Computed values

According to r2SCAN, GaAl4PAs4 (space group R3m) (-1% biaxial strain in the (0001) plane) has a lowest optical phonon at the zone centre (negative if imaginary) of 52.54 cm⁻¹, a mean electronic relative permittivity of 8.492 and a long-wavelength refractive index (mean over directions) of 2.914. At the SevenNet-l3i5 (machine-learned potential) level, NbMnCo3Cu3 (space group P-4m2) shows an elastic constant C44 of 50.05 GPa. At the PET-MAD-S 1.6 (machine-learned potential) level, Sc2InN3 (space group I4/mmm) shows a volume of 12 Å³ per atom. At the PBEsol level, CaSrTi2O6 (space group P4/mmm) shows a formation energy of -3.3 eV per atom. At the PBE level, Cr2PI (space group Pmn21) (+2% [001] uniaxial strain) shows a longest distance from Cr to its first shell of neighbours of 2.472 Å and a mean transverse strain of -0.599 %. According to PBEsol, In3P2As (space group P3m1) has a volume of 27 Å³ per atom. At the MACE-MPA-0 (machine-learned potential) level, HgBa2CuO4 (space group P4/mmm) (+3% biaxial strain parallel to (001)) (remark: without LO-TO splitting) shows a highest zone-center phonon of 587 cm⁻¹. According to PBEsol, Cu2GeSiO6 (space group R3) has a formation energy of -1.5 eV per atom. According to MACE-MPA-0 (machine-learned potential), AgAl3 (space group P-6m2) has a volume of 17 Å³ per atom. At the PBEsol level, Fe3NiP4 (space group Pm) (+1.5% [100] uniaxial strain) shows a calculated band gap of 0.0 eV. According to r2SCAN, SnCu3O4 (space group P2/m) (at 1.5 GPa) has a largest spin moment on one atom of 0.620 μB. At the PET-OMat-S (machine-learned potential) level, TaAlCSi (space group R3m) shows a formation energy of -0.2 eV per atom. According to GFN1-xTB (tight binding), ordered CuBr0.5I0.5 (space group R3m) has an elastic constant C13 of 36.72 GPa, an elastic constant C33 of 76.75 GPa and an elastic constant C44 of 12.28 GPa. At the LDA level, ordered HgS0.5Se0.5 (space group R-3m) shows a formation energy of -0.2 eV per atom. At the GFN1-xTB (tight binding) level, PbSi5C4Ge2 (space group Pmm2) (remark: without LO-TO splitting) shows a highest zone-center phonon of 627 cm⁻¹. According to r2SCAN, Li2AuSn (space group F-43m) (-2.4% biaxial strain parallel to (111)) has a density of states within about 0.2 eV of the Fermi level of 0.237 states/eV per atom, a mean Fermi velocity of 10.83 10⁵ m/s, an energy relative to the unstrained cell of 9.995 meV/atom and a mean in-plane stress, positive in tension of -3.792 GPa.